gaseous Hf(tBu)Cl3⁻, doublet, anion of: (tert-butyl)trichlorohafnium by ωB97X-D3(BJ) → ZPE correction 3.342 eV
step Rh(CH₂CHCHCH₂)* + O* ⟶ CH₂CHCHCH₂O* + Rh* on the Rh(111) slab by harmonic transition-state theory on RPBE//rev-vdW-DF2 (remark: the saddle is only one stage's, and another may be higher; DFT didn't follow the whole path) → lg(k_f/s⁻¹) at 200 °C, site-normalised, unit coverages -6.3, lg(k_f/s⁻¹) at 300 °C, site-normalised, unit coverages -3.1, lg(k_f/s⁻¹) at 400 °C, site-normalised, unit coverages -0.8, log10 of the reverse rate constant in s⁻¹ at 300 °C, per site at unit coverages 5.7